DFT results

With DD-PBE0 on HSE06 geometries, we obtain for Ag on Zr's site in monoclinic ZrO2 in P21/c (charge -2, spin 1/2, about C1 symmetry, nucleus: Zr with 7 O at 1.97 to 2.28 Å, 3.84 Å from the atom with the most spin) (remark: hardly checked against measurements for such a metal; the isotropic part lacks core polarization) a b(⁹¹Zr) (axial hf coupling, A∥ = a + 2b) of -1.25 MHz.
With DFT-HSE06, we obtain for a W atom occupying a Hf lattice site (W(Hf)) in ordered Hf0.5Zr0.5O2 in No. 7 (polar orthorhombic phase, Hf and Zr in alternate (001) planes, charge -1, spin 3/2, about C1 symmetry, nucleus: Zr with 7 O at 2.05 to 2.24 Å, 3.41 Å from the atom with the most spin) (remark: hardly checked against measurements for such a metal; the isotropic part lacks core polarization) a b(⁹¹Zr) (axial hf coupling, A∥ = a + 2b) of 0.27 MHz.